First-principles data

compound	space group	functional	bulk modulus B [GPa]
Ag2AlGaS4	I-4	PET-OMAD-S+D3(BJ) (machine-learned potential)	77
FeCoO3	R-3	PET-OMat-S (machine-learned potential)	191